Computed values

| crystal | system | theory | remark | electrostatic potential step with 3×10¹³ electrons per cm² [mV] |
|---|---|---|---|---|
| H-type WSe2/MoSe2 heterobilayer with AbA/BaB stacking (bottom/top) | sites lettered from the bottom, anions in capitals, strained to a common lattice, doped by two symmetric gates, carriers at 300 K, atoms held fixed, steps are vacuum above minus below, each extrapolated to the plane midway between the outermost atoms | rev-vdW-DF2 | the same calculation in r2SCAN+rVV10 missed its lab check | -120.8 |
| 4-layer stack of H-MoTe2 in AbA BcB CaC AbA stacking | notation starts at the bottom, capitals mark anions, charge added by symmetric dual gating, carriers thermalized at 300 K, structure kept fixed, step is the potential change from the lower vacuum to the upper, each extrapolated to the plane centered between the outermost atoms | DFT-LDA | the same calculation in r2SCAN+rVV10 missed its lab check | -77.5 |
| WSe2 (3 layers, stacked AbA BcB CaC) | notation starts at the bottom, capitals mark anions, charge added by symmetric dual gating, carriers thermalized at 300 K, structure kept fixed, step is the potential change from the lower vacuum to the upper, each extrapolated to the plane centered between the outermost atoms | rev-vdW-DF2 with spin-orbit coupling | the same calculation in r2SCAN+rVV10 missed its lab check | -29.5 |
| 3-layer MoS2 slab with the stacking sequence AbA-CaC-AbA | notation starts at the bottom, capitals mark anions, charge added by symmetric dual gating, carriers thermalized at 300 K, structure kept fixed, step is the potential change from the lower vacuum to the upper, each extrapolated to the plane centered between the outermost atoms | rev-vdW-DF2 | the same calculation in r2SCAN+rVV10 missed its lab check | 0.0 |
| anti-aligned PtS2 bilayer in the AbC AcB registry | notation starts at the bottom, capitals mark anions, charge added by symmetric dual gating, carriers thermalized at 300 K, structure kept fixed, step is the potential change from the lower vacuum to the upper, each extrapolated to the plane centered between the outermost atoms | rev-vdW-DF2 with spin-orbit coupling | the same calculation in r2SCAN+rVV10 missed its lab check | 74.4 |
| parallel-stacked 4-layer MoSe2 with an AbA BcB AbA BcB sequence | notation starts at the bottom, capitals mark anions, charge added by symmetric dual gating, carriers thermalized at 300 K, structure kept fixed, step is the potential change from the lower vacuum to the upper, each extrapolated to the plane centered between the outermost atoms | DFT-LDA | the same calculation in r2SCAN+rVV10 missed its lab check | -54.7 |
| a 3-layer stack of InSe in AbbA BccB AbbA stacking | sites lettered from the bottom, anions in capitals, doped by two symmetric gates, carriers at 300 K, atoms held fixed, steps are vacuum above minus below, each extrapolated to the plane midway between the outermost atoms | r2SCAN+rVV10 | this method missed its lab check | 0.0 |